Calculated properties

At the r2SCAN level, Ti4Mo2Au3C3 [C2/c] shows a ΔH<sub>f</sub> of -0.55 eV atom⁻¹. According to r2SCAN+U, FeTiWO6 [P42nm] has a ΔH<sub>f</sub> of -2.43 eV atom⁻¹. At the r2SCAN level, FeCo<sub>2</sub>Ge<sub>4</sub> [C2/m] shows a ΔH<sub>f</sub> of 0.05 eV atom⁻¹. At the r2SCAN level, In<sub>3</sub>Ga<sub>3</sub>Sn [P6<sub>3</sub>/m] shows a ΔH<sub>f</sub> of 0.14 eV atom⁻¹. At the r2SCAN+rVV10 level, C<sub>14</sub>H<sub>10</sub>N<sub>4</sub>S<sub>2</sub> [P2<sub>1</sub>/c] shows a ΔH<sub>f</sub> of 0.08 eV atom⁻¹. At the r2SCAN+U level, TiNbF<sub>6</sub> [I4/mmm] shows a ΔH<sub>f</sub> of -3.34 eV atom⁻¹. According to r2SCAN, Ca<sub>2</sub>RuPtN [P4/mmm] has a ΔH<sub>f</sub> of -0.66 eV atom⁻¹. According to r2SCAN, Ba<sub>3</sub>Cu<sub>3</sub>Ga<sub>8</sub> [Immm] has a ΔH<sub>f</sub> of -0.33 eV atom⁻¹. At the r2SCAN level, Rh<sub>2</sub>PtGe<sub>4</sub> [C2/m] shows a ΔH<sub>f</sub> of -0.42 eV atom⁻¹. According to r2SCAN, Eu<sub>2</sub>B<sub>5</sub>O<sub>9</sub>(OH)·H<sub>2</sub>O [P1] has a ΔH<sub>f</sub> of -2.48 eV atom⁻¹. According to r2SCAN, Ce<sub>2</sub>Si<sub>7</sub> [Cmmm] has a ΔH<sub>f</sub> of -0.30 eV atom⁻¹. According to r2SCAN+rVV10, C<sub>12</sub>H<sub>8</sub>CoCuN<sub>8</sub>O<sub>4</sub> [C2/c] has a ΔH<sub>f</sub> of -0.12 eV atom⁻¹.